Q: What does optB88-vdW give for Zr5C4O (space group C2/m)?
A: The density of states within about 0.4 eV of the Fermi level is 0.298 states/eV per atom.

Task: estimate the PBEsol result for I substituting for Se in ZrGaSe (space group P4/nmm) (1 in 8).
Answer: density of states within about 0.4 eV of the Fermi level 0.432 states/eV per atom

Q: What does GAM give for Ca3Ag2Ga (space group P4/mmm)?
A: The density of states within about 0.4 eV of the Fermi level is 0.618 states/eV per atom.

Q: What does PBEsol give for As substituting for Si in HfWSi (space group Pnma) (1 in 8)?
A: The density of states within about 0.4 eV of the Fermi level is 0.436 states/eV per atom.

Task: estimate the PBEsol result for Sc2TaRh9 (space group P4/mmm).
Answer: density of states within about 0.4 eV of the Fermi level 0.904 states/eV per atom

Task: estimate the PBEsol result for a Cd_Cu center in Pt3AgCu2Al2 (space group Pmmm) (sublattice concentration 1/8).
Answer: density of states within about 0.4 eV of the Fermi level 0.275 states/eV per atom

Q: What does LDA give for a Mg_Y× center (site 1 of 2) in MgY8S4 (space group C2/m) (calculated in a cell of 26 atoms)?
A: The density of states within about 0.4 eV of the Fermi level is 0.760 states/eV per atom.

Q: What does PBEsol give for a V_As× center (site 2 of 2) in In2Al2NAs3 (space group Amm2) (calculated in a cell of 32 atoms)?
A: The density of states within about 0.4 eV of the Fermi level is 0.117 states/eV per atom.

Task: estimate the BLYP result for an Al_Y× center in LaYZnAl (space group F-43m) (calculated in a cell of 32 atoms).
Answer: density of states within about 0.4 eV of the Fermi level 0.787 states/eV per atom

Task: estimate the r²SCAN+rVV10 result for BiNiF6 (space group R-3).
Answer: density of states within about 0.4 eV of the Fermi level 0.375 states/eV per atom and largest spin moment on one atom 1.559 μB

Q: What does PBEsol give for a Zr_Ga× center in ZrFeRhGa (space group F-43m) (calculated in a cell of 32 atoms)?
A: The density of states within about 0.4 eV of the Fermi level is 0.449 states/eV per atom.

Q: What does optB88-vdW give for a neutral Pd vacancy in Y2PdGa (space group Fm-3m) (32-atom cell)?
A: The density of states within about 0.4 eV of the Fermi level is 0.705 states/eV per atom.

Task: estimate the r²SCAN+SOC result for Cr2Pd3Pt5 (space group Pm) (remark: not the ground state).
Answer: density of states within about 0.4 eV of the Fermi level 1.131 states/eV per atom, largest spin moment on one atom 3.350 μB and largest orbital moment on one atom, in size 0.101 μB

Q: What does HSE06 give for TiCr2Mn (space group F-43m)?
A: The density of states within about 0.4 eV of the Fermi level is 0.627 states/eV per atom.

Task: estimate the r²SCAN+SOC result for PtPd3In4 (space group R3).
Answer: density of states within about 0.4 eV of the Fermi level 0.285 states/eV per atom

Q: What does PBEsol give for a neutral Ta-on-W antisite in TaW2MoSi8 (space group C2/m) (36-atom cell)?
A: The density of states within about 0.4 eV of the Fermi level is 0.224 states/eV per atom.